DFT results

Calculations on AuO2 (gold dioxide) [Fmmm] (started as Fmmm (form 1)) with MACE-MPA-0 (machine-learned potential) (remark: doubtful: it includes the strain energy of another functional's geometry) yield a formation energy per atom of 0.16 eV atom⁻¹.

Calculations on IrPt [Pm-3m] with PET-OMat-S (machine-learned potential) yield a formation energy per atom of 0.37 eV atom⁻¹.

Calculations on ordered In0.75Ga0.25Te [Pm] with PBE+D3(BJ) yield a formation energy per atom of -0.27 eV atom⁻¹.

Calculations on O6Pb2ScTa [Pmm2] with LDA (remark: doubtful: it includes the strain energy of another functional's geometry) yield a formation energy per atom of -2.66 eV atom⁻¹.